baddeleyite-type HfO<sub>2</sub>, substitutional gold on the hafnium site (Au<sub>Hf</sub>), charge state -3, Au relaxed off-center, resembling an interstitial–vacancy pair
functional: DFT-PBEsol
d(Au–O) for the 2 closest O neighboring Au or its starting site: 1.99 Å
Au–O stretching force constant for the 2 nearest O atoms among the neighbors of Au and of its initial site: 15.9 eV/Å²
Au–O distance for the 3rd nearest O atom among the neighbors of Au and of its initial site: 2.59 Å
Au–O stretching force constant for the 3rd nearest O among the neighbors of Au and of its initial site: 0.3 eV/Å²
Au–O distance (4th nearest O among the neighbors of Au and of its original site): 2.67 Å
longitudinal spring constant between gold and its 4th nearest oxygen atom among the neighbors of its relaxed and initial positions: 1.7 eV/Å²